First-principles data

the reactant complex of the gas-phase protolysis NbCl5 + (CH3)2NNH2 → Nb(CH3N(CH3)NH)Cl4 + HCl, singlet by r2SCAN-D4//ωB97X-D3(BJ) (remark: not checked against measurements) -> enthalpy at 298 K with respect to the infinitely separated reactants -101.6 kJ mol⁻¹
substrate-free ZrO2 film 8 cation layers thick, cut parallel to the (112) plane of the tetragonal P42/nmc crystal, indexed on a 3.6 × 3.6 × 5.2 Å cell, at +1.5% biaxial strain, bare by HSE06 on r2SCAN+rVV10 geometries (remark: not checked against measurements; it may have no barrier to the lower form; only metastable; the k-mesh can miss a band edge) -> E_ea relative to the bulk conduction-band edge (mean of both sides) 2.15 eV
(001)Si/SiO2 structure (model no. 4), Si atom (bonded to 4 Si at 2.29 to 2.40 Å; 1.0 Å into the Si from the interface) in a stack by r2SCAN ΔSCF on HSE06 geometries (remark: atoms' shifts narrowly missed their lab check; one small model of the interface; the frozen core made Si's shifts 12% too large in test molecules) -> Si 2p core-level shift with respect to the mean binding energy in the silicon interior -0.28 eV
clean silicon (001) 2×1 surface with one carbon atom in the nearest like top-layer site not bonded to the site, reaction Si2H6(g) → Si2H5* + H* (dissociative adsorption) at the two atoms of one dimer (bare Si and bare Si), 2.36 nm² cell by RPBE//r2SCAN+rVV10 (remark: r2SCAN+rVV10 missed its lab check on barriers) -> E_a from the adsorbed state 0.04 eV, TS energy vs. separated reactants 0.17 eV, reverse activation energy 1.84 eV, overall energy barrier (largest rise from any state to a later one) 0.17 eV
tetragonal rutile tin(IV) oxide, Cl_i, with the pure elements as reservoirs by HSE06 (remark: a lower state may be missing; not checked against measurements) -> formation energy for E_F in the middle of the band gap 5.07 eV, most stable charge state with the Fermi level at midgap 1 e, formation energy (charge +3, Fermi level at VBM) 1.89 eV, formation energy (charge +1, Fermi level at VBM) 3.64 eV, formation energy (charge -1, Fermi level at VBM) 8.63 eV
a free-standing (101) film of 16 cation layers cut from polar orthorhombic (Pca21) HfO2, polar axis c, bare, faces named by its polarization as cut by r2SCAN+rVV10 (remark: not checked against measurements; the film left that phase as it relaxed, and what it became depends on the search; the phase may yet survive in DFT; a lower form may have been missed) -> mean cation q_Bader (cation layer 1 from the +P face) 2.58 e, mean cation q_Bader (cation layer 2 from the +P face) 2.64 e, mean cation q_Bader (cation layer 3 from the +P face) 2.66 e, mean cation q_Bader (cation layer 4 from the +P face) 2.66 e, mean cation q_Bader (cation layer 5 from the +P face) 2.66 e, mean cation q_Bader (cation layer 6 from the +P face) 2.67 e
Al3Ni5 [Cmmm], axes c < a < b by r2SCAN + Boltzmann transport with electron-phonon scattering (remark: this method missed its lab check) -> phonon-limited electrical resistivity along a at 295 K 10.8 μΩ·cm, ρ_b(295 K), phonon-limited 18.6 μΩ·cm, ρ_ph along the c axis at 295 K 10.8 μΩ·cm, phonon-limited electrical resistivity at 295 K from the direction-averaged conductivity 12.6 μΩ·cm, λ_mfp at 295 K, from ρλ/ρ_e-ph 9.95 nm
CuAl2 (copper dialuminide) [I4/mcm], bound I–vacancy pair, with the vacancy on the Al site,, I next to 4 Cu and 11 Al, including the vacancy's formation, I taken from I2 gas, removed Al referred to the pure element by r²SCAN (remark: not checked against measurements) -> heat of solution without zero-point correction 2.78 eV, solution energy E_sol including zero-point energy 2.80 eV
(1,3-cyclohexadiene)(methylcyclopentadienyl)iridium adsorbed on α-cristobalite SiO2(101) with 4.9 single silanols per nm², coverage 0.61 per nm², intact by rev-vdW-DF2//r2SCAN+rVV10 (remark: the same calculation in r2SCAN+rVV10 missed its lab check) -> adsorption energy, negative when adsorption is favourable -0.79 eV
the aqueous cleavage of the Si-C bond of Si(OH)3-CH2CH2SiH3 (a cluster model of SiC or SiCO) by HF, 3 further explicit waters, etchant at 1 mol/L, an alternative to the lowest path found, associative path by r2SCAN-D4/SMD//B3LYP-D4 (remark: this method missed its lab check) -> ΔG‡ at 25 °C (maximum rise in G from the reactants or any prior minimum) 150.1 kJ mol⁻¹
CH3O* → CH3* + O* on Mo(110) by harmonic transition-state theory on rev-vdW-DF2 (remark: this method missed its lab check on barriers; a stray imaginary mode, so a lower structure may lie near) -> log10 of the rate constant of the forward reaction in s⁻¹ at 200 °C 2.1, log10 of the rate constant of the forward reaction in s⁻¹ at 300 °C 4.2, log10 of the rate constant of the forward reaction in s⁻¹ at 400 °C 5.7, 300 °C reverse rate constant per site at unit coverages, log10(k/s⁻¹) -9.7
gas-phase reaction Al(iPr-amd)(C2H5)2 → Al(C2H5)2 + iPr-amd, iPr-amd: N,N'-diisopropylacetamidinate by a collision-limit estimate on ωB97M(2)//PBE0-D3(BJ) with Lindemann falloff (remark: not checked against measurements) -> upper bound on the rate constant as log10(k/s⁻¹), 300 °C, 100 Pa N2 -26.0
gas-phase dissociative ionization e⁻ + SbH2(SiMe3) → SbH2 + SiMe3⁺ + 2 e⁻ by PBE0-D3(BJ)//ωB97X-D3(BJ) (remark: not checked against measurements) -> 0 K thermochemical limit for the reaction 8.82 eV
adsorbed layer of PF3 on Si-terminated Mo5Si3(110), 1.01 nm² cell by rev-vdW-DF2 (remark: at best metastable in rev-vdW-DF2; a forced packing, past saturation) -> work function at a coverage of 6.0 per nm² 5.45 eV, mean net charge per adsorbate from Bader analysis, coverage 6.0 per nm² -0.20 e
the gas-phase reaction In(NH2)2(NMe2) → In(NH2)2 + NMe2 by a collision-limit estimate on ωB97M(2)//PBE0-D3(BJ) (remark: not checked against measurements) -> upper limit of log10 k∞ (k∞ in s⁻¹) at 200 °C -7.9, upper limit of log10 k∞ (k∞ in s⁻¹) at 300 °C -3.1, upper limit of log10 k∞ (k∞ in s⁻¹) at 400 °C 0.2
adsorbed F on the H-saturated Si(110) surface, one H per surface Si atom, coverage 0.80 per nm² by r2SCAN+rVV10 (remark: not checked against measurements; a bond of the surface opens) -> adsorption energy, negative when adsorption is favourable -3.40 eV, adsorption energy referenced to half a gas-phase F2 molecule -2.54 eV
copper impurity at the (11-22)[1-100] symmetric tilt boundary in hexagonal close-packed ruthenium, one solute atom per 0.95 nm² by RPBE (remark: only its sign in r2SCAN was checked against measurements) -> Rice-Wang ΔW_sep per solute, most favorable free-surface site on either side of the fracture (< 0 embrittling) -0.95 eV
amorphous InGaZnO4 of low density (5.24 g/cm³), Zn atom (neighbours O at 1.91, 1.96 and 2.07 Å; H at 1.59 Å; nearest metal Zn at 2.85 Å; 1.59 Å from the defect) at an O vacancy holding one H (charge -1; as H on metal; the missing O was bonded to 1 Ga and 2 Zn; nearest metals Zn at 1.6 Å, Ga at 1.7 Å, Zn at 2.1 Å, Zn at 2.8 Å and Zn at 3.7 Å) by r2SCAN ΔSCF (remark: not checked against measurements; a learned potential made the glass; it may ionize in a larger cell; metals trap two of the electrons, and in HSE06 such forms are almost never as stable as charge +1; without the cell's charged background, about 0.2 eV higher per unit of positive charge) -> zinc 2p core-level binding energy minus its mean value in the film without defects -0.22 eV
clean (0001) surface of ruthenium in comparison with amorphous HfO2 bearing 6.7 OH per square nanometer, initial uptake of tricarbonyl(trimethylenemethane)ruthenium after the inhibitor butanal (100 Pa; a full layer wherever it stays), precursor at 10 Pa by transition-state theory on optB88-vdW//r2SCAN+rVV10 (no better than guessing on published processes) (remark: r2SCAN+rVV10 missed its lab check on sticking probabilities; first steps on ideal surfaces, not a film's selectivity; one patch of a glass that a learned potential made; the limits are for a further step that takes 1 s or no time; this approach missed its lab check on selectivity; uptake on HfO2 is rough; uptake on Ru(0001) may be too high) -> lower limit of log10 of the uptake-rate ratio Ru(0001)/HfO2 at 150 °C 0.2, lower limit of log10 of the uptake-rate ratio Ru(0001)/HfO2 at 250 °C 0.2, lower limit of log10 of the uptake-rate ratio Ru(0001)/HfO2 at 350 °C 0.3, upper limit of log10(R_Ru(0001)/R_HfO2) for uptake at 150 °C 2.1, upper limit of log10(R_Ru(0001)/R_HfO2) for uptake at 250 °C 2.2, upper limit of log10(R_Ru(0001)/R_HfO2) for uptake at 350 °C 1.8
2H-molybdenum(IV) selenide, Sn_Se by DD-RSH-CAM -> free-to-bound emission linewidth at room temperature (electron capture in charge state 0) 0.19 eV
V_O near the a-HfO2/a-InGaZnO4 interface, 1.0 Å into the amorphous InGaZnO4 from interface 1, total charge +1, reaction: H in the O vacancy → the vacancy + H on a nearby anion by r2SCAN + harmonic transition-state theory (remark: one path at one site in one model; may include a change elsewhere in the stack; the products have a lower arrangement; only H's modes are counted; no tunnelling; not checked against measurements) -> H/D KIE for the reverse step at 125 °C 5.2, H/D KIE for the reverse step at 400 °C 2.6
gas-phase reaction InH2(OH) → InH2 + OH by a collision-limit estimate on CCSD(T)//PBE0-D3(BJ) (remark: not checked against measurements) -> upper limit of log10 k∞ (k∞ in s⁻¹) at 200 °C -25.6, upper limit of log10 k∞ (k∞ in s⁻¹) at 300 °C -18.1, upper limit of log10 k∞ (k∞ in s⁻¹) at 400 °C -12.9
the reaction Ti(CH2)(CH3)* → Ti(CH3)* + CH2* on Al3Ti(110) by non-spin-polarized r2SCAN+rVV10//rev-vdW-DF2 in VASP (remark: the same calculation in rev-vdW-DF2 missed its lab check; these minima needn't be the lowest) -> E_a (forward, from the last local minimum before the TS) 0.546 eV, reverse barrier height measured from the first local minimum past the saddle point 0.004 eV
a-GaZnO (Ga:Zn = 5:1), O atom (bonded to 3 Ga and 1 Zn; 2.62 Å from the defect) at interstitial H (charge -1; as H on metal; nearest metals Ga at 1.7 Å, Ga at 2.0 Å, Ga at 2.2 Å, Ga at 2.7 Å and Ga at 2.9 Å) by r²SCAN (remark: not checked against measurements; a learned potential made the glass; usually not the lowest form at this charge; without the cell's charged background, about 0.2 eV higher per unit of positive charge; with the core hole its sign may differ) -> initial-state O 1s core-level binding energy shift relative to the O average in the defect-free film 0.36 eV, initial-state O 1s core-level binding energy shift relative to the same atom in the defect-free structure -0.07 eV